| Crystal | Symmetry | System | Theory | Remark | Result |
|---|---|---|---|---|---|
| CdPbSSe | P3m1 | - | TM | - | electron band mass 0.22 mₑ |
| γ-TiCu | P4/nmm | +2.4% biaxial strain in the (100) plane | GAM | - | electronic DOS in a window of about ±0.2 eV centered on the Fermi energy 0.653 states/eV per atom; mean Fermi velocity ⟨v_F⟩ 3.632 10⁵ m/s; energy difference ΔE with respect to the unstrained lattice 7.288 meV atom⁻¹; mean in-plane stress σ_∥ (positive = tensile) 3.371 GPa |
| AuCaPSr | F-43m | - | r2SCAN | - | calculated minimum direct band gap 1.059 eV |
| CdMg4Te5 | R3m | - | PBEsol+D4 | - | mean atomic volume 32.8 Å³/atom |
| Cd2Mg3S2Te3 | R3m | under biaxial strain of -1% in the (0001) plane | HSE06 | without LO-TO splitting | ω_max(Γ) 315 1/cm |
| Cu2MgSSe3Sn | Cm | - | PBEsol | - | mean atomic volume 22.7 Å³/atom |
| CHf3N4V2 | P3m1 | in the unit cell of Nb3V2CN4 | HSE06 | doubtful | highest spin moment of any atom 0.648 μB |
| Al2B2O7Sr | R32 | - | HSE12s | - | calculated minimum direct band gap 6.675 eV |